First-principles data

At the DFT (r2SCAN) level, orthorhombic Mn2CoGa [Imm2] shows a rigidity modulus of 77.5 GPa, a Young's modulus of 190 GPa, a Poisson's coefficient ν of 0.23, a density of 7.56 g/cm^3, a bulk modulus (K) of 115 GPa and a universal anisotropy index A^U of 2.0.